[hybrid DFT (HSE06)] monoclinic hafnium oxide, Te(O), on the O site with 4 Hf neighbours at a mean 2.20 Å, net spin 0 μB at charge +6 and 1 μB at charge +5 (remark: it has rearranged away from the named sites; one charge is never the lowest (negative U); an unsure charge correction; such energies were too low in their lab check): vertical emission energy if radiative (electron capture at charge +6) = 2.24 eV